DFT results

crystal; symmetry; system; method; remark; result
NiCl2; P21/c; -; PBEsol+DMFT; -; "largest local d moment surviving at long times in the paramagnet 1.832 μ_B; max. d-shell μ_inst 1.876 μ_B"
cubic TiIrCoSi(110); F-43m, no. 216; film thickness 8.3 Å; PBEsol+DMFT; not the ground state; "largest local d moment surviving at long times in the paramagnet 0.676 μ_B; max. d-shell μ_inst 1.566 μ_B; quasiparticle mass renormalization 1.833"
V4Pd4Ag3Au; C2; -; PBEsol+DMFT; -; "largest local d moment surviving at long times in the paramagnet 1.136 μ_B; max. d-shell μ_inst 2.323 μ_B; quasiparticle mass renormalization 1.923"
orthorhombic SrCuO2; -; tungsten at the copper position (W_Cu), W doping level: 25%; PBEsol+DMFT; -; "largest local d moment surviving at long times in the paramagnet 0.000 μ_B; max. d-shell μ_inst 0.231 μ_B"
NaSr2RuO6; P21/c; neutral O vacancy (site 2 of 3), 40-atom cell; PBEsol+DMFT; -; "largest local d moment surviving at long times in the paramagnet 1.605 μ_B; max. d-shell μ_inst 2.165 μ_B"
orthorhombic CoNi2; Immm, no. 71; neutral cobalt monovacancy (V_Co), 27-atom supercell; PBEsol+DMFT; -; "largest local d moment surviving at long times in the paramagnet 1.325 μ_B; max. d-shell μ_inst 1.773 μ_B"
hexagonal Fe6In2B; P-62m, no. 189; -; PBEsol+DMFT; -; "largest local d moment surviving at long times in the paramagnet 1.935 μ_B; max. d-shell μ_inst 2.381 μ_B"
tetragonal Tl2CrFeF6; I4/mmm, no. 139; -; PBEsol+DMFT; -; "largest local d moment surviving at long times in the paramagnet 3.916 μ_B; max. d-shell μ_inst 3.948 μ_B"
trigonal Ru3Ir2Co5; P3m1, no. 156; iron at the cobalt position (Fe_Co) (site 1 of 5), Fe doping level: 20%; PBEsol+DMFT; -; "largest local d moment surviving at long times in the paramagnet 1.742 μ_B; max. d-shell μ_inst 2.383 μ_B"
Co4CuGa5; P4/mmm; (110) surface, 6.0 Å film; PBEsol+DMFT; -; "largest local d moment surviving at long times in the paramagnet 0.497 μ_B; max. d-shell μ_inst 1.494 μ_B; quasiparticle mass renormalization 1.742"
hexagonal Ti4GeC2Bi(11-20); P-6m2, no. 187; film thickness 4.7 Å; PBEsol+DMFT; -; "largest local d moment surviving at long times in the paramagnet 0.196 μ_B; max. d-shell μ_inst 1.599 μ_B; quasiparticle mass renormalization 1.192"
MnFe2Co; P-6m2; -; PBEsol+DMFT; -; "largest local d moment surviving at long times in the paramagnet 0.398 μ_B; max. d-shell μ_inst 2.027 μ_B; quasiparticle mass renormalization 1.581"
μ-Ta7Fe6; -; -; PBEsol+DMFT; -; "largest local d moment surviving at long times in the paramagnet 0.643 μ_B; max. d-shell μ_inst 1.883 μ_B; quasiparticle mass renormalization 1.596"
tetragonal Ir4CoAl5(110); P4/mmm, no. 123; film thickness 6.3 Å; PBEsol+DMFT; -; "largest local d moment surviving at long times in the paramagnet 0.301 μ_B; max. d-shell μ_inst 1.407 μ_B; quasiparticle mass renormalization 1.213"
L12 VCo3; -; hafnium at the vanadium position (Hf_V), Hf doping level: 25%; PBEsol+DMFT; -; "largest local d moment surviving at long times in the paramagnet 0.234 μ_B; max. d-shell μ_inst 1.845 μ_B"
hexagonal Ni7Ge; P-6m2, no. 187; -; PBEsol+DMFT; -; "largest local d moment surviving at long times in the paramagnet 0.306 μ_B; max. d-shell μ_inst 1.038 μ_B"
tetragonal MoFePtNi(100); I-4m2, no. 119; film thickness 5.4 Å; PBEsol+DMFT; -; "largest local d moment surviving at long times in the paramagnet 2.686 μ_B; max. d-shell μ_inst 2.849 μ_B"
trigonal Ba2TiMnSe6(10-10); P-3m1, no. 164; film thickness 18.0 Å; PBEsol+DMFT; not the ground state; "largest local d moment surviving at long times in the paramagnet 2.968 μ_B; max. d-shell μ_inst 3.237 μ_B"
rhombohedral RhBiS2; R-3m, no. 166; -; PBEsol+DMFT; -; "largest local d moment surviving at long times in the paramagnet 0.028 μ_B; max. d-shell μ_inst 1.168 μ_B"
orthorhombic Co2Pd6Ni(001); Fmmm, no. 69; film thickness 11.4 Å; PBEsol+DMFT; -; "largest local d moment surviving at long times in the paramagnet 1.918 μ_B; max. d-shell μ_inst 2.022 μ_B"
FeAlGe; I4mm; As substituting for Ge, 1 in 9; PBEsol+DMFT; -; "largest local d moment surviving at long times in the paramagnet 0.825 μ_B; max. d-shell μ_inst 1.802 μ_B"
ScCo4Sb2; P42/mnm; Nb substituting for Sc, 1 in 4; PBEsol+DMFT; -; "largest local d moment surviving at long times in the paramagnet 0.598 μ_B; max. d-shell μ_inst 1.797 μ_B"
tetragonal Fe7Si; I4/mmm, no. 139; -; PBEsol+DMFT; -; "largest local d moment surviving at long times in the paramagnet 2.199 μ_B; max. d-shell μ_inst 2.518 μ_B"
Co2AgAl; P-6m2; (11-20) surface, 6.7 Å film; PBEsol+DMFT; -; "largest local d moment surviving at long times in the paramagnet 1.164 μ_B; max. d-shell μ_inst 1.677 μ_B; quasiparticle mass renormalization 2.795"